First-principles data

amorphous SiO$_2$ with 4.1 × 10¹⁴ F atoms/cm², etch step (*O)2SiF2 + HF(g) + HF(g) → (*O)SiF3 + *OH + HF(g) (HF breaking the Si-O back bond, with a second HF as the proton's relay; once the site has reacted with 1 HF), 1.45 nm² slab cell, reaction at the Si with starting bonds of 1.56 and 1.57 Å to F and 1.60 and 1.60 Å to O, of which the 1.60 Å one is cleaved by r2SCAN+rVV10 (remark: one edge is a state of the slab's back; one patch of a glass that a learned potential made; one site of one small amorphous model; the surface is metastable, as it has a lower form) → highest occupied level of the slab relative to the vacuum level before reaction -8.84 eV, slab conduction band minimum (CBM) including surface states, relative to vacuum, before reaction -2.33 eV, highest occupied energy level of the slab relative to vacuum after the reaction step and removal of any gaseous product -8.69 eV